Calculated properties

[r2SCAN+rVV10 shifted to the HSE06 gap] Cs2RbKBr4 in #10: long-wavelength refractive index = 1.62, optical permittivity ε_opt = 2.62, 589 nm refractive index = 1.64, birefringence in the long-wavelength limit = 0.003, birefringence Δn at 589 nm = 0.003, Abbe number (ν_d) = 38
[r2SCAN] Zr4PdGe in #124: ⟨q_Bader⟩(Zr) = 0.81 e, ⟨q_Bader⟩(Pd) = -1.61 e, ⟨q_Bader⟩(Ge) = -1.62 e
[r2SCAN] SrMgPdGe2 in #119: bulk modulus B_0 = 72 GPa
[r2SCAN] PdPt2Zn8 in Immm: optical absorption per unit volume of a small spherical particle in water between 400 and 700 nm = 23 μm²/μm³, optical absorption per unit volume of a small spherical particle in water between 700 and 1350 nm = 3.2 μm²/μm³
[HSE06] Cs6H2Br3F in #12: calculated direct gap E_g^dir = 4.29 eV, calculated band-gap energy (incl. SOC) = 4.24 eV
[r2SCAN] Eu2ZnVO2Se2 in #156: largest spin magnetic moment in an atom-centered sphere = 6.60 Bohr magnetons
[r2SCAN] Ba2Pt4SnGe3 in P-4m2: E_f = -0.80 eV atom⁻¹
[r2SCAN] TiPdPt4 in #65: electric field gradient V_zz at Ti = -1.60 ×10²¹ V/m², electric field gradient asymmetry η at the titanium nucleus = 0.56, magnitude of the Ti quadrupole coupling constant = 9.56 MHz, highest pure quadrupole resonance frequency of titanium = 1.98 MHz, electric field gradient V_zz at Pd = -7.39 ×10²¹ V/m², electric field gradient asymmetry η at the palladium nucleus = 0.29